Computed values

We ran rev-vdW-DF2 on CH<sub>2</sub>OH on Ir(211) in the presence of preadsorbed Cp (1.6 × 10¹⁴ cm⁻²) (1.82 nm² cell) (remark: this method missed its lab check on clean surfaces) and found that its formation energy (against CH4(g), H2O(g) and H2(g)) is 0.39 eV.
When the band of the wag of NH2 bonded to Hf (one mode per cell) at the reacting site after the step O-HfBr3* + NH3 → O-HfBr2(NH2)* + HBr (earlier: HfBr4 binds at O-H and loses Br as HBr) on SiO<sub>2</sub>(101) (α-cristobalite, 4.9 single silanols/nm²) (1.6 nm² cell) is calculated with rev-vdW-DF2 (remark: not checked against measurements; the product may have lower forms; less sure, as it couples to atoms that were held), the infrared intensity (per cell, field normal to the surface) is 27 km/mol.
When the exit-channel complex of the gas-phase protolysis Ti(CH<sub>3</sub>CH(CH<sub>3</sub>)O)4 + CH<sub>3</sub>OH ⟶ Ti(CH<sub>3</sub>CH(CH<sub>3</sub>)O)3(CH<sub>3</sub>O) + CH<sub>3</sub>CH(CH<sub>3</sub>)OH (singlet) is calculated with ωB97X-D3(BJ), the entropy at 298 K and 1 bar relative to the separated reactants is -167.3 J/(mol K) and the total Hirshfeld charge on the first reactant's atoms is 0.04 e.
We ran optB88-vdW//rev-vdW-DF2 on CH<sub>2</sub>CH* → C<sub>2</sub>H<sub>2</sub>* + H* on Si/Ti-terminated Ti<sub>5</sub>Si<sub>3</sub>(0001) (remark: the same calculation in rev-vdW-DF2 missed its lab check; the program warned about an electronic state; no saddle, as the path falls straight to the products) and found that its energy of the proposed path's top above the adsorbed reactant is 0.00 eV.